Computed values

At the HSE06@PBE level, a film with its surfaces parallel to the (112̄0) planes of AlGaP₂ (t_film ≈ 8 Å, surface ∥ parent {110}_cubic, outermost P → Sb) shows an electron affinity of 3.8 eV.
According to r2SCAN, Ge substituting for Be in Be4NiSi (space group F-43m) (1 in 16) has a near-Fermi-level density of states (DOS, window half-width ≈ 0.4 eV) of 0.251 states/eV per atom.
At the LDA level, the (112̄0) C₂VZr surface (space group #166) (9.3 Å thick) (remark: doubtful: it includes the strain energy of another functional's geometry) shows a surface energy σ of 3.3 J/m2.
At the PBEsol level, the (001) TaW₂ surface (space group #69) (13.5 Å thick) shows a surface energy σ of 3.5 J/m2.
At the LDA level, neutral antisite In on the Ga sublattice (site 1 of 2) in AlGa₂InS₆ (space group #146) (relative to the pure elements, supercell of 30 atoms) shows a defect formation enthalpy ΔHf of 0.1 eV.
At the r2SCAN level, Ga₂InO₆Sc (space group #146) shows a unit-cell edge length a of 5.183 Å and a unit-cell edge length c of 14.04 Å.
According to vdW-DF, a 2D form of NbSSe (space group #160) (number of layers: 4) has a near-Fermi-level density of states (DOS, window half-width ≈ 0.2 eV) of 0.906 states/eV per atom.
According to PBEsol, O₆PbSn₂Sr (space group #123) has a V/N of 13 Å3/atom.